Computed values

AlCd2PN4 (Pmn21) by PET-OMat-S (machine-learned potential) => shear modulus (Hill average) 72.02 GPa, Young's modulus (Hill average) 186.9 GPa, Poisson's ratio (Hill average) 0.298, longitudinal speed of sound in a polycrystal 6.640 km/s, transverse speed of sound in a polycrystal 3.564 km/s, elastic Debye temperature 511.9 K
Ba2Cu3S5 (Cmmm), +2% biaxial strain in the (001) plane by optB86b-vdW => density of states within about 0.2 eV of the Fermi level 0.362 states/eV per atom
HfCuAs2 (R-3m) by BEEF-vdW => density of states within about 0.2 eV of the Fermi level 0.593 states/eV per atom, mean Fermi velocity 4.921 10⁵ m/s
wurtzite CdSe (P63mc), at 8 GPa by GW (G₀W₀@PBE) => calculated smallest direct gap 1.535 eV; vs lab value: CdSe (P63mc) at ambient pressure: band gap = 1.74 eV (300 K)
VBa2S2Se2 (I4/mmm) by PBEsol => net moment 0.11 μB/atom
zinc-blende magnesium selenide (F-43m) by LDA => calculated smallest direct gap 2.534 eV; vs lab value: band gap = 4.05 eV (zinc blende, 300 K)
argon (Ar) (Pm-3n) by LDA => volume 31.9 Å³/atom
MoWHg2N4 (P-6m2) by PBEsol => energy of formation 0.04 eV/atom